DFT results

Ta2WSi6(001) surface in #21, 6.5 Å thick film by DFT (r2SCAN) -> electron work function 4.03 eV
titanium aluminide (TiAl) in #12, (010) surface plane, 7.3 Å thick film by DFT (PBE) -> electron work function 3.10 eV
ferrous oxide (FeO) in #131, (101) surface plane, 9.7 Å thick film by revPBE (remark: not the ground state) -> electron work function 4.39 eV; vs experimental value: FeO (NaCl type, Fm-3m): work function = 3.85 eV
Ta2VC3(010) surface in #71, 4.4 Å thick film by DFT (PBEsol) -> electron work function 3.60 eV
ZrTiCS(11-20) surface in #160, 6.7 Å thick film by vdW-DF-cx -> electron work function 3.21 eV
indium bismuthide (InBi) in #129, (100) surface plane, 9.7 Å thick film by DFT (PBE) -> electron work function 4.04 eV
Cu3Al4(100) surface in #12, 13.0 Å thick film by DFT (r2SCAN) -> electron work function 4.38 eV
Hf6Ta2TeSSe14, 2D sheet by DFT (PBEsol) -> electron work function 5.09 eV
tantalum monocarbide (TaC), (001) surface slab, film thickness ~11 Å by PBE+SOC -> electron work function 3.60 eV
TiIrO4(010) surface in #65, 9.8 Å thick film by DFT (PBE) -> electron work function 5.79 eV
BaAlSi(11-20) surface in #187, 6.4 Å thick film by DFT-LDA -> electron work function 3.30 eV
Ge2RhVTe6 in #146, 2D sheet, layer count 2 by DFT-LDA -> electron work function 4.96 eV
Ag2In in R3m, (11-20) surface, 4.5 Å film by DFT (r2SCAN) -> electron work function 4.47 eV
TiVSi4(010) surface in #38, 5.2 Å thick film by DFT (PBEsol) -> electron work function 4.58 eV
TaNbAsP(100) surface in #44, 5.0 Å thick film by DFT-LDA -> electron work function 4.84 eV
ZrVN2(10-10) surface in #166, 5.4 Å thick film by DFT (r2SCAN) -> electron work function 3.77 eV
SnBiSbTe4, Al substituting for Sn in a sheet, 1 in 4 by DFT (PBE) -> electron work function 4.44 eV
CoFe, (001) surface slab, ~8 Å thick ({110} of the parent cubic lattice), outermost Fe replaced by Mn by DFT (r2SCAN) -> electron work function 4.59 eV
HfIr3, (111) surface slab, thickness ~9 Å, Ta replacing the outermost Hf atoms by DFT (PBEsol) -> electron work function 5.20 eV
Ge2Al2S5 in #164, 2D sheet, layer count 2 by rev-vdW-DF2 -> electron work function 5.54 eV
RuGe(110) surface in #221, 17.0 Å thick film by DFT-LDA -> electron work function 5.09 eV
ScSn3(0001) surface in #194, 11.3 Å thick film by DFT (r2SCAN) -> electron work function 3.87 eV
Ag2CoSn(100) surface in #129, 6.1 Å thick film by optB88-vdW -> electron work function 4.60 eV
Cu3Zn2(001) surface in #71, 13.3 Å thick film by DFT (PBE) -> electron work function 4.41 eV
titanium diantimonide (TiSb2), (101) surface slab, thickness ~11 Å, Sn replacing the outermost Sb atoms by DFT (PBE) -> electron work function 3.81 eV
fluorite-type Al2Cu(111) surface, 6.6 Å thick film by DFT-LDA -> electron work function 4.46 eV
Co5Ni(001) surface in #10, 18.0 Å thick film by DFT (PBEsol) -> electron work function 5.23 eV
LaTe3, sheet by DFT (PBE) -> electron work function 5.07 eV
ZrWC2(11-20) surface in #187, 6.1 Å thick film by DFT (PBEsol) -> electron work function 3.50 eV
Zr2CN(11-20) surface in #166, 9.8 Å thick film by DFT (PBE) -> electron work function 3.09 eV
ZrCuSiAs(100) surface in #129, 7.3 Å thick film by DFT (PBE) -> electron work function 4.51 eV
InAlAsSb in R3m, (11-20) surface, 7.9 Å film by DFT-LDA -> electron work function 4.11 eV